First-principles data

tetragonal Co3Fe2Mn in P4/mmm, No. 123 by MS1 → computed bandgap energy 0.00 eV
monoclinic Rb3Sc3Se5Te in Cm, No. 8 by PET-MAD-S 1.6 (machine-learned potential) → formation energy per atom -1.80 eV/atom
Tl2SnTe in I-42d by PET-OMat-S (machine-learned potential) → formation energy per atom 0.01 eV/atom
rhombohedral LaNaO6Sn2 in R3, No. 146 by HSE06 → formation energy per atom -2.16 eV/atom
tetragonal Fe2S4Sr in I4/m, No. 87, lattice parameters set to BaFe2S4 values by HSE03 → computed E_g^dir 2.592 eV, largest local magnetic moment (spin contribution) 3.680 Bohr magnetons
monoclinic Ge4PbS2SnTe4 in Cm, No. 8, biaxially strained by +1.5% in the (001) plane by PBEsol → V/N 26.2 A^3/atom
NbMo5 in Cmmm by HISS → computed bandgap energy 0.00 eV
tetragonal Al5MoNbTi in P4/mmm, No. 123 by HSE06 → formation energy per atom -0.32 eV/atom
SrSn4Se2S3 in Imm2 by r2SCAN → average electron effective mass 0.16 m_e
tetragonal MgPb3Se4 in P4/mmm, No. 123 by r2SCAN+SOC → formation energy per atom -0.73 eV/atom
RbKCaH4 in I4mm by GW (G0W0@HSE06) → computed bandgap energy 6.47 eV
triclinic AsSSe2Zn in P-1, No. 2 by r2SCAN+D3(BJ) → minimum optical phonon frequency ω_min at the Γ point (imaginary modes negative) 44.85 cm^-1